Computed values

Al5SiS4 (space group I4/m)
functional: GGA-PBEsol
mass density: 2.876 g cm⁻³
average nearest-neighbor distance: 2.507 Å
cell length a: 8.127 Å
c-axis lattice parameter: 5.091 Å
mean distance d_avg of the 6 nearest atoms from the Al site: 2.563 Å

In5 N2 Sb3 (space group Imm2, orthorhombic)
functional: r²SCAN
mass density: 6.250 g cm⁻³
average nearest-neighbor distance: 2.388 Å
cell length a: 4.121 Å
b-axis length: 20.96 Å
c-axis lattice parameter: 5.952 Å
mean distance d_avg of the 4 nearest atoms from the N site: 2.250 Å

Ti3Ni4 (space group I4/mmm)
functional: r²SCAN
mass density: 6.942 g cm⁻³
average nearest-neighbor distance: 2.491 Å
cell length a: 3.078 Å
c-axis lattice parameter: 19.11 Å
mean distance d_avg of the 14 nearest atoms from the Ni site: 2.718 Å

InGaTe2 (space group I4/mcm)
functional: GGA-PBEsol
mass density: 6.405 g cm⁻³
average nearest-neighbor distance: 2.826 Å
cell length a: 8.264 Å
c-axis lattice parameter: 6.677 Å
min. NN distance for Ga: 2.655 Å